Computed values

We ran PET-MAD-S 1.6 (machine-learned potential) on intermetallic Nb2Ta3Al [R-3m, No. 166] and found that its E_f is 0.0 eV atom⁻¹.